Calculated properties

| formula | case | functional | remark | thickness between its outer atomic planes [Å] | height of the middle anion above the metals' mean [Å] | out-of-plane 2D polarization (positive upward) [pC/m] | electrostatic potential step (vacuum above minus below) [V] |
|---|---|---|---|---|---|---|---|
| α-In2Se3-type monolayer Al2SSe2 (S-Al-Se-Al-Se, bottom to top) | relaxed from a polar start, fourfold metal below and sixfold above | r2SCAN+rVV10 | not checked against measurements; another form is lower than the polar one | 6.09 | 0.349 | -17.94 | -2.026 |